Simulation summary

When HoHgCd [No. 71] is calculated with r²SCAN, the ΔEf is -0.44 eV atom⁻¹. We ran r²SCAN on V3Sn2Se2 [No. 166] (NM calculation) and found that its ΔEf is -0.36 eV atom⁻¹.